At the r2SCANh level, tetragonal VMgO2 [#141] shows an E_form of -2.75 eV/atom.

According to r²SCAN, monoclinic Mo3GaO6 [#12] has a max. atomic moment of 1.05 Bohr magnetons, a spontaneous magnetization of 0.00 T, a magnitude of the spin polarization at the Fermi level of 0.00 % and a magnetic energy difference ΔE = E_other − EFM (lowest-energy other order) of -13 meV per magnetic atom.

At the r²SCAN level, MnCu4Ga [P-3m1] shows a modulus of rigidity of 49 GPa and an elastic modulus (E) of 130 GPa.

According to r2SCAN+rVV10, MgHg2CoTe4 [I-42m] has a max. atomic moment of 2.31 Bohr magnetons, a spontaneous magnetization of 0.00 T and a magnetic energy difference ΔE = E_other − EFM (lowest-energy other order) of -28 meV per magnetic atom.

At the r²SCAN level, tetragonal P2SeS4 [#82] shows a modulus of rigidity of 9 GPa and an elastic modulus (E) of 22 GPa.

At the r²SCAN level, orthorhombic Rh5Ge3 [#55] shows an E_form of -0.47 eV/atom.

According to r2SCAN+rVV10, the (0001) trigonal InGeTe3 surface [#162] has an E_vac − E_VBM of 5.49 eV.

According to HSE06, tetragonal MgSrTe2 [#122] has a theoretical VBM–CBM gap of 2.65 eV.

According to r²SCAN, monoclinic In5Si2 [#12] has a total magnetic moment per atom of 0.00 μB per atom.

At the r²SCAN level, the (10-10) trigonal MgBaO2 surface [#152] shows a surface formation energy of 1.05 J/m2.

At the PBEsol level, orthorhombic Pd5V [#65] (remark: the magnetic order is undecided) shows a max. atomic moment of 0.56 Bohr magnetons, a spontaneous magnetization of 0.08 T, a magnitude of the spin polarization at the Fermi level of 32 % and a magnetic energy difference ΔE = E_other − EFM (lowest-energy other order) of 1 meV per magnetic atom.

At the r2SCAN+rVV10 level, YNbPd2Se5 [Amm2] shows a max. atomic moment of 0.49 Bohr magnetons, a spontaneous magnetization of 0.00 T, a magnitude of the spin polarization at the Fermi level of 0.00 % and a magnetic energy difference ΔE = E_other − EFM (lowest-energy other order) of -5 meV per magnetic atom.

According to G₀W₀@HSE06, cubic CuLiO2 [#227] (start: HSE06) has a bandgap from single-shot GW on top of HSE06 of 2.69 eV, a G0W0/HSE06 lowest spin-allowed direct bandgap of 3.05 eV, a spin splitting of the conduction band edge (HSE06+G0W0) of 4.13 eV and an exchange splitting of the valence band maximum from G0W0 on top of HSE06 of 0.05 eV.

At the r²SCAN level, tetragonal InTiSrSi2 [#129] (remark: the magnetic order is undecided) shows a total magnetic moment per atom of 0.00 μB per atom.

According to diffusion Monte Carlo on cohesion (with LDA's fixed nodes, against r2SCAN), triclinic MgB3N3Se [#2] has a DMC correction to the cohesive energy of -0.03 eV/atom.

At the r2SCAN+U level, monoclinic FeMnF5 [#14] shows a bulk modulus K of 57 GPa.